{"formula": "half-Heusler CdLiSb", "case": "(331)-oriented surface", "xc": "r²SCAN", "surface energy per unit area [J m⁻²]": 0.43}
{"formula": "PdTi6As", "sg": "Pm-3", "xc": "r²SCAN, quasi-harmonic to first order", "r2SCAN-calculated average linear thermal expansivity at room temperature [ppm/K]": 9.7, "linear thermal expansivity α averaged from 300 K to 1000 K using the r2SCAN meta-GGA [ppm/K]": 10.4, "Grüneisen γ (300 K, r²SCAN)": 1.60, "isochoric temperature derivative of pressure at room temperature from r2SCAN [MPa/K]": 3.97}
{"formula": "Ta7ZrHgAg7O24", "sg": "R3", "xc": "r²SCANh", "electronic dielectric constant": 5.36, "frequency of the softest optical mode at the Brillouin-zone center [1/cm]": 48, "max. Gamma-point phonon frequency (incl. LO/TO splitting) [1/cm]": 923}
{"formula": "GdAlTeO6", "sg": "P-31c", "xc": "r²SCAN", "formation enthalpy [eV/atom]": -2.56}
{"formula": "Mg2DyS3", "sg": "P-3m1", "xc": "r²SCAN+rVV10, from the optical spectrum", "plasma frequency of the conduction electrons [eV]": 3.56}
{"formula": "Pd5Mn", "sg": "Cmmm", "xc": "r²SCAN", "remark": "the magnetic order is undecided", "maximum on-site magnetic moment [Bohr magnetons]": 4.18, "volume magnetization μ0M [T]": 0.72, "absolute spin polarisation at the Fermi level [%]": 28, "energy change from FM to the most stable non-FM ordering [meV per magnetic atom]": 4}
{"formula": "SrPb4Se5", "sg": "I4/m", "case": "temperature: 600, bands: hse06, carriers: electrons, doping: 19", "xc": "strained cells' stresses (r²SCAN+rVV10)", "longitudinal elastic modulus (AMSET input) [GPa]": 91}
{"formula": "ReMoScC3", "sg": "P63mc", "xc": "r²SCAN", "net spin moment [μB per atom]": 0.00}
{"formula": "Hf2GaSb", "sg": "P21", "case": "(100) surface", "xc": "r²SCAN+rVV10", "electron work function [eV]": 4.46}
{"formula": "Mn2Al3", "sg": "P4132", "xc": "r²SCAN", "average volume per atom [Å³/atom]": 14.0}
{"formula": "Mg3P2", "sg": "Ia-3", "xc": "r²SCAN", "calculated band gap [eV]": 1.97, "experimental value": "band gap = 1.6 eV (approximate value)"}
{"formula": "Na8SrCaFe6P8O32", "sg": "P-1", "xc": "r²SCAN+U", "average volume per atom [Å³/atom]": 11.8}
{"formula": "MoV4C4", "sg": "I4/m", "xc": "r²SCAN", "G-modulus [GPa]": 173, "elastic modulus [GPa]": 425}
{"formula": "MgCa2B2N4", "sg": "I-42d", "xc": "GGA-PBEsol", "bulk elastic modulus [GPa]": 86}
{"formula": "Ba3ScRuO6", "sg": "R-3c", "xc": "r²SCAN", "bulk elastic modulus [GPa]": 113}
{"formula": "PdCuO2", "sg": "I4122", "case": "transition: Néel", "xc": "r²SCAN+U fit to orders", "Weiss temperature θ from a fit to spin-configuration energies [K]": -118}